* Pa4HfV4Si3O28 (R3): HSE calculated band gap 4.53 eV
* Pd3AuS4 (P2/m, No. 10): r²SCAN calculated band gap 0.00 eV